First-principles data

## calcium ruthenium oxide (Ca6RuO8) (Fm-3m, no. 225)
DFT-r2SCAN results
per-axis rms displacement of Ca atoms from equilibrium at 298 K: 0.074 Å
per-axis rms displacement of Ru atoms from equilibrium at 298 K: 0.057 Å
per-axis rms displacement of O atoms from equilibrium at 298 K: 0.075 Å